crystal	space group	method	result
TlCl	Cmcm, no. 63	r2SCAN+rVV10	mean phonon frequency (Tl) 44 cm-1; mean phonon frequency (Cl) 113 cm-1
Rb₄MnBr₆	R3̄c, no. 167	r2SCAN+U+rVV10	mean phonon frequency (Rb) 73 cm-1; mean phonon frequency (Mn) 134 cm-1; mean phonon frequency (Br) 88 cm-1